Simulation summary

Calculations on a Ta-on-Ga substitution in β-gallium sesquioxide (space group No. 12) (charge +1, spin 1/2, on the Ga site with 6 O at a mean 2.00 Å, about Cs symmetry) with HSE (remark: sensitive to the k-mesh) yield a net spin on all the Ga atoms of 0.05 electrons, a net spin on all the O atoms of 0.22 electrons and a net spin on all the Ta atoms of 0.72 electrons.

With r²SCAN on HSE06 geometries, we obtain for O on P's site next to interstitial H in zinc-blende GaP (space group F-43m) (charge +1, spin 1/2, about Cs symmetry) (remark: this charge is never the stable one) a net spin on all the Ga atoms of 0.43 electrons, a net spin on all the H atoms of 0.24 electrons, a net spin on all the O atoms of 0.08 electrons and a net spin on all the P atoms of 0.25 electrons.